Calculated properties

Compound; Case; Method; Remark; Bader charge of the reacting Cu atom at the transition state [e]; Bader charge of the reacting Hf atom at the transition state [e]; Bader charge of the reacting O atom at the transition state [e]
bare Cu(111); "reaction Hf(OtBu)4 → Hf(OtBu)3* + OtBu* (Hf(OtBu)4 = tetrakis(tert-butoxo)hafnium) at a full inhibitor layer of 3-hexyne (bound by hexyne → C6H9* + ½ H2; 2.7 per nm²), less one molecule per cell,, 1.48 nm² cell"; r²SCAN+rVV10; the inhibitors move aside, over an unknown barrier; 0.51; 2.53; -1.14